Calculated properties

Task: estimate the MS0 result for the (110) surface of Zr2Pt2GaBi in No. 122 (film 8.9 angstroms in thickness) (remark: doubtful: it includes the strain energy of another functional's geometry).
Answer: γ_surf 1.7 J m⁻²

Task: estimate the HSE06 result for SrIr2O6 in No. 162 (remark: doubtful: it includes the strain energy of another functional's geometry).
Answer: formation energy per atom -1.2 eV atom⁻¹

Q: What does MS0 give for Rb_Cs^{0} in CsRbMg2Bi2 in No. 99 (relative to the pure elements, supercell of 48 atoms) (remark: doubtful: it includes the strain energy of another functional's geometry)?
A: The ΔEf is 0.0 eV.

Q: What does r²SCAN give for Se_Te (site 1 of 2) in InSbTe2 in No. 160 (1 out of 14)?
A: The substitutional energy is -0.3 eV.

Task: estimate the r2SCAN+D3(BJ) result for CrS2 in P-3m1.
Answer: density of states within about 0.4 eV of the Fermi energy 0.875 states/eV per atom

Task: estimate the r2SCAN+D3(BJ)-ATM result for Y4BiP3S4 in I-42m.
Answer: volume 21 Å³/atom

Q: What does MN12-L give for CsKLi2Cd2O4 in No. 8 (remark: doubtful)?
A: The harmonic mean of the directional hole effective masses is 2.000 m₀.

Q: What does LDA give for a freestanding sheet of GeSb2Te4 in No. 55 (2-layer slab)?
A: The computed smallest direct gap is 0.752 eV.

Q: What does HSE06 give for the (10-11) surface of Ir2Pd3 in R-3m (7.1 Å film) (remark: doubtful: it includes the strain energy of another functional's geometry)?
A: The γ_surf is 2.1 J m⁻².

Task: estimate the r2SCAN+rVV10 result for the (110) surface of CoCrO4 in No. 63 (film 13.4 angstroms in thickness).
Answer: highest spin magnetic moment among all atomic sites 2.683 μB

Q: What does PBEsol give for the (110) surface of CoFe in No. 221 (film 5.9 angstroms in thickness)?
A: The net magnetization is 2.2 μ_B/atom.

Task: estimate the r²SCAN result for Ge_i^{0} in Ge3SSeTe in No. 8 (relative to the pure elements, supercell of 24 atoms) (remark: doubtful: it includes the strain energy of another functional's geometry).
Answer: ΔEf 2.9 eV

Task: estimate the r²SCAN result for Mo3PtS4Te4 in No. 160.
Answer: volume 23 Å³/atom

Task: estimate the SOGGA result for Ta_Ca (site 2 of 3) in Ca2MgAg3 in No. 164 (1 out of 12).
Answer: density of states within about 0.4 eV of the Fermi energy 0.552 states/eV per atom

Q: What does r2SCAN+SOC give for Sn_Sb (site 4 of 4) in In5GaAs2Sb4 in No. 6 (1 out of 8)?
A: The density of states within about 0.4 eV of the Fermi energy is 0.461 states/eV per atom.

Q: What does r²SCAN give for a neutral Nb vacancy (site 1 of 2) in Nb3WMo4 in P4/mmm (32-atom cell, from the pure elements)?
A: The ΔEf is 4.9 eV.